Within r2SCAN, orthorhombic Sr2Ni3Ge5 (Ibam, no. 72) is found to have a bulk modulus B0 of 88 GPa.
Within r2SCAN, monoclinic La2Ag3Zn (Cm, no. 8) is found to have a bulk modulus B0 of 59 GPa.
Within r2SCAN, rhombohedral Ti5CN4 (R-3m, no. 166) is found to have a bulk modulus B0 of 290 GPa.
Within r2SCAN+rVV10, orthorhombic Hg2ZnTe2S (Cmc21, no. 36) is found to have a bulk modulus B0 of 52 GPa.
Within r2SCAN, cubic BaZn (Pm-3m, no. 221) is found to have a bulk modulus B0 of 23 GPa.
orthorhombic Ba3RhZn2 (Pnma, no. 62) was studied in r2SCAN, where its bulk modulus B0 equals 16 GPa.
Sc3SbTe3 (I4132) was studied in r2SCAN+rVV10, where its bulk modulus B0 equals 49 GPa.
Within r2SCAN, ScHf5N5 (C2/m) is found to have a bulk modulus B0 of 240 GPa.
tetragonal Gd4Co3Ga16 (P4/mmm, no. 123) was studied in r2SCAN, where its bulk modulus B0 equals 95 GPa.
Within r2SCAN, Fe3CoB4 (Pm) is found to have a bulk modulus B0 of 238 GPa.
monoclinic BaMg3GeN4 (Cm, no. 8) was studied in r2SCAN, where its bulk modulus B0 equals 113 GPa.
rhombohedral Sc2NS (R-3m, no. 166) was studied in r2SCAN, where its bulk modulus B0 equals 147 GPa.